First-principles data

a Si dangling bond (backed by three O) with added H near the interface of SiO2 on Si0.75Ge0.25(001) strained to Si (3.6 Å into the a-SiO2 from interface 2) was studied in HISS (remark: one site in one model; shallow levels aren't counted; a lower structure may be missing), where its charge state stable throughout the band gap of Si0.75Ge0.25 equals 0.00 e.